First-principles data

[r2SCAN] Cu₂InS₃ (space group #9): Cu 3d orbital occupancy per atom = 9.6, barycentre of the filled part of the Cu 3d band referenced to the Fermi energy = -2.20 eV, In 5s orbital occupancy per atom = 1.0, barycentre of the filled part of the In 5s band referenced to the Fermi energy = -6.86 eV, In 5p orbital occupancy per atom = 1.5, S 3p orbital occupancy per atom = 4.8
[r2SCAN+rVV10] In₆SnTe₁₀ (space group #5): In 5s orbital occupancy per atom = 1.1, centre of gravity of the occupied In 5s states with respect to the top of the valence band = -6.02 eV, In 5p orbital occupancy per atom = 1.7, Sn 5s orbital occupancy per atom = 1.9, centre of gravity of the occupied Sn 5s states with respect to the top of the valence band = -5.72 eV, Sn 5p orbital occupancy per atom = 1.8
[r2SCAN+U] ZnCrAsO6 (space group P42nm): Zn 3d orbital occupancy per atom = 9.9, centre of gravity of the occupied Zn 3d states with respect to the top of the valence band = -4.65 eV, Cr 3d orbital occupancy per atom = 3.9, centre of gravity of the occupied Cr 3d states with respect to the top of the valence band = -3.86 eV, As 4s orbital occupancy per atom = 0.6, centre of gravity of the occupied As 4s states with respect to the top of the valence band = -10.23 eV
[r2SCAN] BaPtZn3 (space group Cmcm): Ba 5p orbital occupancy per atom = 6.0, barycentre of the filled part of the Ba 5p band referenced to the Fermi energy = -13.98 eV, Pt 5d orbital occupancy per atom = 9.4, barycentre of the filled part of the Pt 5d band referenced to the Fermi energy = -3.46 eV, Zn 3d orbital occupancy per atom = 10, barycentre of the filled part of the Zn 3d band referenced to the Fermi energy = -7.43 eV